Simulation summary

1. amorphous InGaZnO4, hydroxyl's O at interstitial H (charge +1): LAK ΔSCF on r2SCAN geometries (remark: a learned potential made the glass; without the cell's charged background, about 0.2 eV higher per unit of positive charge; some sites aren't minima in HSE06; some sites include a lasting rearrangement of the glass) mean O 1s binding-energy shift of the 4 sites coordinated by 2 In and 1 Zn, referenced to the mean for O in the defect-free film 1.45 eV, O 1s XPS binding-energy shift from the element's average in the defect-free film (mean over the 3 sites 3-fold coordinated by In) 1.74 eV, mean O 1s binding-energy shift of the 8 sites coordinated by 1 In and 1 Ga, referenced to the mean for O in the defect-free film 1.35 eV, O 1s core-level shift (CLS) averaged over the 8 sites with 1 In, 1 Ga and 1 Zn as bonded neighbours, referenced to the mean O binding energy in the defect-free film 1.71 eV, mean O 1s binding-energy shift of the 4 sites coordinated by 1 In and 1 Zn, referenced to the mean for O in the defect-free film 1.20 eV, mean O 1s binding-energy shift of the 11 sites coordinated by 1 In and 2 Zn, referenced to the mean for O in the defect-free film 1.47 eV